Simulation summary

| compound | space group | theory | remark | energy of mixing from CsScS2 and RbScS2 in the R3m structure [meV/atom] |
|---|---|---|---|---|
| rhombohedral Cs3RbSc4S8 | R3m | HISS | doubtful: it includes the strain energy of another functional's geometry | 3.689 |